According to DFT-r2SCAN, Yb4Ni2C5 [Pmm2] has a ΔHf of -0.29 eV atom⁻¹.

At the DFT-r2SCAN level, Ba2BiInS5 [Cmc21] shows a crystal density of 5.04 g/cm^3, an energy relative to competing phases of -17 meV per atom and a cohesion energy of 4.11 eV atom⁻¹. Experiment gives Ba2BiInS5 (Cmc21) a density of 5.118 g/cm³ (single crystal, 293 K, X-ray density, single-crystal X-ray diffraction).